Calculated properties

At the r2SCAN meta-GGA level, Ni3PtGe4 [Pm] shows an average interband contribution to Im(ε) in the 800–2500 nm range of 27.
At the r2SCAN meta-GGA level, monoclinic Zr₂IrCu [P2₁/m] shows an average interband contribution to Im(ε) in the 800–2500 nm range of 44.